Relaxed structures from a DFT study of the aqueous cleavage of the Si-N bond of SiH(OH)2-NHSiH3 (a cluster model of silicon nitride) by H2PO4⁻; 3 further explicit waters

They can include metastable forms and fragments. Learned potentials proposed many of the starting structures.

The reactants' complex (15 H, 1 N, 9 O, 1 P and 2 Si atoms, charge -1, singlet), relaxed in B3LYP-D4 in a continuum of water:
28
pbc="F F F"
O 2.267 -1.274 0.995
Si 1.638 -2.759 0.677
O 0.539 -3.246 1.8
N 0.891 -2.708 -0.874
Si 1.071 -1.616 -2.204
O 0.227 0.438 1.155
P -1.19 -0.09 1.271
O -1.818 -0.261 -0.186
O -2.096 0.995 2.013
O -1.382 -1.393 1.99
O -1.28 1.665 -1.936
O 0.508 2.722 -0.179
O -1.706 3.504 1.217
H 1.574 -0.559 1.053
H 2.754 -3.721 0.773
H -0.231 -2.619 1.908
H 0.276 -3.502 -1.068
H 2.099 -2.06 -3.188
H 1.473 -0.28 -1.711
H -0.218 -1.514 -2.933
H 0.544 1.868 0.333
H -1.952 1.946 1.723
H -0.889 1.307 -2.747
H -1.514 4.091 1.965
H 1.416 3.051 -0.255
H -0.544 2.133 -1.474
H -0.852 3.416 0.729
H -1.604 0.463 -0.849

The products' complex (15 H, 1 N, 9 O, 1 P and 2 Si atoms, charge -1, singlet), relaxed in B3LYP-D4 in a continuum of water:
28
pbc="F F F"
O 1.892 1.847 -1.003
Si 0.372 1.961 -0.418
O 0.377 1.893 1.207
N 1.24 -0.515 2.142
Si 2.834 -0.983 1.619
O 0.244 -1.421 -2.106
P -0.77 -0.821 -1.177
O -0.837 -1.376 0.222
O -2.189 -0.919 -1.892
O -0.551 0.765 -1.092
O -4.116 0.118 -0.401
O -2.629 -0.21 1.858
O 2.29 0.067 -2.953
H 1.064 -0.559 3.148
H -0.265 3.23 -0.796
H 0.748 1.05 1.626
H 0.475 -0.991 1.643
H 2.838 -0.957 0.139
H 3.816 -0.006 2.15
H 3.248 -2.34 2.07
H -2.983 -0.887 2.453
H -2.944 -0.524 -1.356
H -4.221 1.066 -0.576
H 2.079 0.407 -3.836
H -1.933 -0.672 1.318
H -3.675 0.064 0.487
H 1.523 -0.522 -2.707
H 2.075 1.234 -1.769

An intermediate (15 H, 1 N, 9 O, 1 P and 2 Si atoms, charge -1, singlet), relaxed in B3LYP-D4 in a continuum of water:
28
pbc="F F F"
O -0.354 -0.321 0.725
Si -0.217 0.489 -0.658
O 0.767 -0.12 -1.872
N -1.679 -0.828 -1.57
Si -1.878 -0.658 -3.328
O 3.151 3.052 0.077
P 2.301 1.957 0.609
O 0.97 1.76 -0.152
O 3.119 0.599 0.559
O 1.942 2.231 2.124
O -2.178 -2.06 1.509
O -0.171 0.993 2.94
O 1.852 -1.476 1.486
H 1.854 -1.504 2.454
H -1.19 1.536 -1.024
H 1.634 0.304 -1.937
H -2.548 -0.648 -1.056
H -1.68 0.764 -3.685
H -3.245 -1.071 -3.729
H -0.882 -1.522 -3.992
H -1.402 -1.78 -1.31
H -2.144 -2.801 0.887
H 2.671 -0.217 0.967
H -1.492 -1.411 1.169
H 1.103 1.766 2.48
H -0.928 1.592 3.027
H 0.946 -1.104 1.227
H -0.323 0.479 2.074

An intermediate (15 H, 1 N, 9 O, 1 P and 2 Si atoms, charge -1, singlet), relaxed in B3LYP-D4 in a continuum of water:
28
pbc="F F F"
O -0.139 -1.574 -0.34
Si 1.024 -0.776 0.536
O 2.586 -0.73 -0.031
N 1.518 -2.668 1.245
Si 0.134 -3.639 1.832
O 2.504 1.591 -1.426
P 1.044 1.837 -1.142
O 0.569 0.864 0.02
O 0.086 1.731 -2.306
O 0.933 3.298 -0.495
O -1.861 -0.012 -1.842
O -1.605 4.015 -0.069
O -2.135 1.407 0.58
H -1.167 0.653 -2.118
H 0.739 -0.458 1.949
H 2.775 0.092 -0.548
H 2.011 -3.157 0.489
H -0.845 -2.723 2.451
H -0.441 -4.367 0.685
H 0.624 -4.6 2.849
H -1.169 1.232 0.577
H 2.223 -2.53 1.978
H -0.76 -1.024 -0.873
H -2.227 -0.381 -2.66
H -2.054 4.256 -0.894
H -0.01 3.611 -0.368
H -2.417 0.943 -0.233
H -1.939 3.108 0.152
